Computed values

The neutral Co vacancy in Co6SrS8 (R-3) (30-atom cell, from the pure elements) was studied in r²SCAN-L (remark: doubtful: it includes the strain energy of another functional's geometry), where its E_form equals 1.13 eV.
Within vdW-DF-C09, GaIn2Sc2N5 (R3m) is found to have a ΔEf of -1.09 eV/atom.
Within HSE06 hybrid DFT, ZnPdF6(11-20) (R-3) (5.0 Å film) is found to have a calculated band-gap energy of 3.64 eV.
Within PET-OMAD-S (machine-learned potential), KMgCsTe2 (C2/m) is found to have a ΔEf of -0.99 eV/atom.
Within DFT (PBEsol), MoNbZr6C8 (C2/m) is found to have a N(E) within ~0.4 eV of EF of 0.261 states/eV per atom.
The (11-20) surface of SrMgZn2Si2 (P-3m1) (8.4 Å film) was studied in r2SCAN meta-GGA, where its N(E) within ~0.2 eV of EF equals 0.073 states/eV per atom.
TlBa2PCl2(11-20) (P-6m2) (4.4 Å film) was studied in PBE0@PBE, where its ionisation energy equals 3.72 eV.
Within vdW-DF, Y4Si3 (I-43d) (remark: doubtful: the average over energy may be far from the value at the Fermi level itself, and can even change the other way) is found to have a N(E) within ~0.4 eV of EF of 0.437 states/eV per atom.
Ga at the Zn position (site 1 of 5) in Zn5MgSSe5 (Cm) (1 in 15) was studied in r2SCAN meta-GGA, where its a-axis length equals 17.54 angstrom, its unit-cell edge length b equals 4.023 angstrom, its lattice parameter c equals 8.050 angstrom, its doped-site bond distance d_avg, averaged over the 4 nearest neighbours equals 2.560 angstrom and its volume change per atom equals 1.272 %.
Within optB86b-vdW, a neutral Li interstitial in Ba2MgF6 (P-3m1) (27-atom cell, from the pure elements) (remark: doubtful: it includes the strain energy of another functional's geometry) is found to have an E_form of 1.82 eV.
An ultrathin sheet of ReWSSe3 (Pmn2_1) (1 layer) was studied in TM (remark: doubtful: the cells may differ in a second way, such as a distortion that only some of them made, so their differences needn't come from the stated change), where its E_vac − EF equals 4.29 eV.
Within DFT (PBEsol), In6P5Sb (P3m1) is found to have a calculated electronic gap between occupied and empty levels of 0.000 eV.
AgNaN2O4(100) (Fdd2) (7.7 Å film) was studied in HSE06 hybrid DFT, where its E_vac − E_CBM equals 2.78 eV.
Within r2SCAN meta-GGA, N at the O position in CoMgO3 (R-3) (1 in 24) (remark: doubtful: the result may have an error that comes from the set-up or the analysis) is found to have a doped-site bond distance d_avg, averaged over the 4 nearest neighbours of 1.995 angstrom.
Zn4Cd2SeTe5 (P1) was studied in r2SCAN meta-GGA, where its calculated largest Eg near the Fermi energy equals 1.004 eV and its calculated electronic gap between occupied and empty levels equals 1.004 eV.
The (101) surface of Au2In (I4/mcm) (6.8 Å film) was studied in HSE12s, where its E_vac − EF equals 4.45 eV.
Within BEEF-vdW, a neutral In vacancy (6-fold site) in BaIn4Sb2 (C2/m) (28-atom cell, from the pure elements) (remark: doubtful: it includes the strain energy of another functional's geometry) is found to have an E_form of -0.14 eV.
half-Heusler MnPtSn (F-43m) was studied in HSE06 hybrid DFT, where its N(E) within ~0.4 eV of EF equals 0.450 states/eV per atom, its spin polarisation in the vicinity of the Fermi level equals -15.45 %, its Hill-averaged shear modulus GH equals 29.24 GPa, its VRH Young's modulus equals 80.39 GPa, its elastic stiffness coefficient c11 equals 140.3 GPa and its elastic stiffness coefficient c12 equals 90.03 GPa.
Within PBEsol+SOC, fluorite-type NpH2(111) (8.9 Å film) (remark: not the ground state; doubtful: differences from other cells or methods may come from unequal k-meshes, smearings or other settings) is found to have a total magnetic moment per atom of 1.20 Bohr magnetons per atom.
Within mBEEF, a (110) slab of IrSr2 (about 8 Å thick, with Rh for the outermost Ir) is found to have an E_vac − EF of 2.83 eV.
A neutral Pd-on-Y antisite in Ga3Pd2Y2 (C2/m) (28-atom cell) was studied in r2SCAN meta-GGA, where its N(E) within ~0.4 eV of EF equals 0.489 states/eV per atom.
Within rMS-RPBEl, a neutral Fe-on-Rh antisite in Al3Rh2Fe (P4/mmm) (24-atom cell, from the pure elements) (remark: doubtful: it includes the strain energy of another functional's geometry) is found to have an E_form of 2.01 eV.
Within r²SCAN+rVV10, SnBe2SiP4(100) (I-4) (7.8 Å film) is found to have an E_vac − EF of 5.09 eV.
Within PBEsol+SOC, Te at the I position in LaFBrI (R3m) (1 in 7) is found to have a net spin magnetisation per cell of 0.978 μB, a largest on-site spin moment of 0.343 μB and a maximum absolute m_orb over all atomic sites of 0.289 μB.
Within r2SCAN meta-GGA, the (100) surface of MgSc2Pt2 (P4/mbm) (11.2 Å film) is found to have an E_vac − EF of 3.49 eV.
Ni5Ag3 (Cmmm) was studied in DFT (PBEsol), where its a-axis length equals 7.372 angstrom, its unit-cell edge length b equals 7.500 angstrom, its lattice parameter c equals 3.673 angstrom, its ρ equals 10.09 g/cm^3, its nearest-neighbor distance averaged over all atoms equals 2.572 angstrom and its average distance between Ni and its 12 nearest neighbours equals 2.613 angstrom.
2H-WS2 was studied in r²SCAN+D3(BJ), where its a-axis length equals 3.169 angstrom, its lattice parameter c equals 12.40 angstrom, its ρ equals 7.640 g/cm^3, its nearest-neighbor distance averaged over all atoms equals 2.405 angstrom and its mean interlayer spacing ⟨d⟩ equals 6.198 angstrom. When WS2 (P63/mmc) is measured, a = 3.18 Å (tungstenite) and the density is 7.6 g/cm³.
Within rVV10, ZrTe2 (Cmc2_1) is found to have an atomic volume of 31.9 Å3/atom.
HfIn2SiO7(010) (Cm) (13.2 Å film) was studied in SevenNet-l3i5+D3(BJ) (machine-learned potential), where its specific surface energy equals 1.18 J m-2.
NiPt2Ta (Pmmn) was studied in HISS, where its N(E) within ~0.4 eV of EF equals 0.328 states/eV per atom.
MgGeO3 ilmenite(10-11) (16.4 Å film) was studied in vdW-DF-cx (remark: doubtful: it includes the strain energy of another functional's geometry), where its specific surface energy equals 1.93 J m-2.
Sb2SnTeSe4 (P1) was studied in r²SCAN+D3(BJ), where its ΔEf equals -0.19 eV/atom.